{"compound": "Au2Cu3", "space_group": "R-3m", "system": "(0001) surface, 10.7 Å film", "method": "hybrid DFT (HSE06)", "remark": "doubtful: it includes the strain energy of another functional's geometry", "surface energy [J/m^2]": 1.2, "experimental value": "Cu0.6Au0.4 (alloy): mean surface energy 0.93 J/m² (1123 K)"}
{"compound": "Ag2CrGaF8", "space_group": "Cmmm", "system": "(010) surface, 7.6 Å film", "method": "DFT (PBEsol)", "magnetization M [μB per atom]": 0.2}
{"compound": "YFeGe", "space_group": "I4/mmm", "system": "Pb substituting for Ge, 1 in 10", "method": "DFT (r2SCAN)", "remark": "doubtful: it relaxed to a cell whose proportions differ from the given one's by over 8%", "density of states N(E) averaged over approximately E_F ± 0.4 eV [states/eV per atom]": 0.615, "spin polarization ratio near the Fermi energy [%]": -30.87, "net μ_spin per cell [μB]": 21.29, "maximum site-projected spin moment [μB]": 2.870}
{"compound": "LaY3In2", "space_group": "Pmc2_1", "system": "(110) face, thickness t = 4.7 Å", "method": "hybrid DFT (HSE06)", "density of states N(E) averaged over approximately E_F ± 0.2 eV [states/eV per atom]": 0.790}
{"compound": "TiTa3Co8", "space_group": "P-4m2", "system": "neutral titanium-on-tantalum antisite (next to 12 Co and 4 Ta), 24 atoms per supercell", "method": "DFT (PBEsol)", "density of states N(E) averaged over approximately E_F ± 0.4 eV [states/eV per atom]": 1.409, "spin polarization ratio near the Fermi energy [%]": -11.77, "net μ_spin per cell [μB]": 5.235, "maximum site-projected spin moment [μB]": 0.381}
{"compound": "Sc4TaS2", "space_group": "Cmcm", "method": "vdW-DF-cx", "remark": "doubtful: it includes the strain energy of another functional's geometry", "enthalpy of formation [eV per atom]": -1.0}
{"compound": "chalcopyrite copper indium telluride", "system": "scandium substitutional on copper, substituted fraction x = 1/8", "method": "r2SCAN+D3(BJ)-ATM", "remark": "doubtful: the moment doesn't fit the electron count, so bands are partly filled on this k-mesh", "net μ_spin per cell [μB]": 0.501, "maximum site-projected spin moment [μB]": 0.224}
{"compound": "Hf3ZrTiN5", "space_group": "R3m", "system": "boron substitutional on nitrogen (site 2 of 5), substituted fraction x = 1/20", "method": "DFT (r2SCAN)", "substitutional energy [eV]": 2.1}
{"compound": "KRuTeO6", "space_group": "P312", "method": "hybrid DFT (HSE06)", "remark": "not the ground state", "magnetization M [μB per atom]": 0.3}
{"compound": "Au2Ag6Sb", "space_group": "Immm", "method": "DFT (PBEsol)", "atomic volume [Å^3/atom]": 18}
{"compound": "Mg2ScZn", "space_group": "F-43m", "system": "neutral Mg vacancy (next to 4 Mg and 4 Zn), 32-atom cell, from the pure elements", "method": "MACE-MPA-0 (machine-learned potential)", "E_form [eV]": 1.0}
{"compound": "Ag2ZnSiO4", "space_group": "Pc", "system": "selenium substitutional on zinc, substituted fraction x = 1/4", "method": "DFT (r2SCAN)", "unit-cell edge length a [Å]": 5.602, "lattice parameter b [Å]": 5.545, "c [Å]": 8.982, "average distance from the impurity site to the 4 nearest atoms [Å]": 2.154, "relative variation of the volume per atom [%]": 1.918}
{"compound": "Hf3Rh4Ni", "space_group": "P4/mmm", "method": "DFT (PBEsol)", "atomic volume [Å^3/atom]": 16}
{"compound": "MgTiN2", "space_group": "R-3m", "system": "(10-10) face, thickness t = 3.5 Å", "method": "DFT (LDA)", "electron affinity (EA) [eV]": 3.5}
{"compound": "IrW3O8", "space_group": "Immm", "method": "DFT (PBEsol)", "enthalpy of formation [eV per atom]": -1.7}
{"compound": "YCoSb2", "space_group": "P4/nmm", "method": "optB88-vdW", "remark": "doubtful: it includes the strain energy of another functional's geometry", "enthalpy of formation [eV per atom]": -0.6}
{"compound": "AgBiSF2", "space_group": "Cmcm", "method": "HISS+SOC", "calculated minimum direct band gap [eV]": 3.853, "hole eff. mass (directional harmonic avg.) [m_e]": 1.516}
{"compound": "Ru5CuAl6", "space_group": "Immm", "method": "DFT (r2SCAN)", "unit-cell edge length a [Å]": 4.192, "lattice parameter b [Å]": 6.030, "c [Å]": 12.53}
{"compound": "chalcopyrite CdSnAs2", "space_group": "I-42d", "system": "Cu substituting for Cd, 1 in 8", "method": "DFT (r2SCAN)", "substitutional energy [eV]": 1.0}
{"compound": "LiScPdSn", "space_group": "F-43m", "system": "neutral scandium-on-lithium antisite, 32-atom host supercell, chemical potentials taken from the elemental phases", "method": "hybrid DFT (HSE06)", "remark": "doubtful: it includes the strain energy of another functional's geometry", "E_form [eV]": 1.8}
{"compound": "MoAl5", "space_group": "R32", "method": "hybrid DFT (HSE06)", "calculated bandgap [eV]": 0.0}
{"compound": "RuRhAl12", "space_group": "Amm2", "method": "DFT (r2SCAN)", "density of states N(E) averaged over approximately E_F ± 0.4 eV [states/eV per atom]": 0.293}
{"compound": "La3Cu", "space_group": "P4/mmm", "system": "(110) face, thickness t = 10.3 Å", "method": "DFT (PBEsol)", "WF [eV]": 2.9}
{"compound": "Hf3Co2Ga4", "space_group": "P3", "method": "rev-vdW-DF2", "density of states N(E) averaged over approximately E_F ± 0.4 eV [states/eV per atom]": 0.506}
{"compound": "Be4CdTe5", "space_group": "I-4m2", "system": "(100) face, thickness t = 4.1 Å", "method": "HISS+SOC", "electron affinity (EA) [eV]": 2.6}
{"compound": "InAl2P3", "space_group": "Cc", "system": "sulfur substitutional on phosphorus (site 3 of 3), substituted fraction x = 1/24", "method": "DFT (r2SCAN)", "substitutional energy [eV]": 0.4}
{"compound": "AlVO4", "space_group": "P2/c", "system": "Mg substituting for Al, 1 in 4", "method": "DFT (PBEsol)", "net μ_spin per cell [μB]": 0.998, "maximum site-projected spin moment [μB]": 0.301}
{"compound": "Sr4MgIn3", "space_group": "R-3m", "method": "hybrid DFT (HSE06)", "elastic tensor component C33 [GPa]": 66.91, "elastic tensor component C44 [GPa]": 15.35, "ν_VRH": 0.223, "isotropic aggregate V_P [km s⁻¹]": 3.423, "v_t (polycrystal) [km s⁻¹]": 2.043, "Debye temperature Θ_D from the average sound velocity [K]": 207.2}
{"compound": "MnNi2", "space_group": "I41/amd", "system": "(001) surface, 21.5 Å film", "method": "DFT (PBEsol)", "magnetization M [μB per atom]": 1.4}
{"compound": "LaCe3In2Ge4", "space_group": "Amm2", "method": "DFT (r2SCAN)", "remark": "doubtful", "atomic volume [Å^3/atom]": 25}
{"compound": "LaRuPbSi", "space_group": "P21/m", "method": "DFT (PBEsol)", "density of states N(E) averaged over approximately E_F ± 0.4 eV [states/eV per atom]": 0.465}
{"compound": "Fe2Co3Pd3", "space_group": "P3m1", "method": "HISS", "density of states N(E) averaged over approximately E_F ± 0.2 eV [states/eV per atom]": 0.280, "spin polarization ratio near the Fermi energy [%]": -29.77, "maximum site-projected spin moment [μB]": 3.486}